Computed values

compound	space group	case	functional	remark	result
BiSeBr	P63mc	sheet, 3 layers	HSE06+D3	doubtful	conduction band minimum below the vacuum level 5.47 eV
TiRhCoSn	F-43m	-	r2SCAN	not the ground state	total magnetic moment per atom 0.50 Bohr magnetons per atom
CaZrP	P4/nmm	(100) surface, 18.5 Å film	LDA	doubtful: it includes the strain energy of another functional's geometry	E_surf 1.42 J/m²
ordered CoGa₀.₇₅Al₀.₂₅ (110)	P4/mmm	8.0 Å film	HISS	-	calculated E_gap 0.00 eV
PtPdZn₄ (100)	C2/m	8.1 Å film	PBEsol	-	E_vac − EF 3.94 eV
Mn₂Fe₅Co	R3m	-	PET-OMat-S (machine-learned potential)	-	ΔHf 0.08 eV per atom
Pb4SnSe5	C2/m	(100) surface, 6.2 Å film	PBEsol	-	ionization potential 4.35 eV
Y₅Ir₂Ga	Fmmm	lanthanum atom occupying an yttrium lattice site (3-fold site), 1 in 20	vdW-DF	-	density of electronic states g(E) within roughly 0.4 eV on either side of the Fermi level 0.957 states/eV per atom
La₄YGa₅ (110)	P4/mmm	7.8 Å film	PBEsol	-	E_vac − EF 3.35 eV
Ag₂TlAlS₄	I4̄	-	LDA	-	Hill shear modulus 16.51 GPa; modulus of elasticity (Hill average) 45.91 GPa; C11 84.63 GPa; C12 64.74 GPa; C13 62.49 GPa; C33 79.80 GPa
InAl₃B₂P₆	P1	-	PBEsol	-	calculated widest gap in the density of states around EF 0.429 eV; calculated E_gap (HOMO-LUMO) 0.429 eV
Co17Sb	Amm2	close pair	r2SCAN	-	minimum distance between the two antimony atoms 2.850 Å
CdGeBr₄	C2/m	-	N12	doubtful: it includes the strain energy of another functional's geometry	ΔHf -0.68 eV per atom
AlPSiS	-	neutral Si-on-Al antisite in a sheet, 48-atom cell	PBEsol	doubtful	E_vac − EF 4.36 eV
Rb2NbCl6	Fm-3m	I substituting for Cl, 1 in 24	r2SCAN+D3(BJ)-ATM	-	substitution energy E_sub 1.17 eV
B₅PAs₂Sb₂ (010)	Imm2	5.2 Å film	r2SCAN+SOC	doubtful: it includes the strain energy of another functional's geometry	E_surf 1.42 J/m²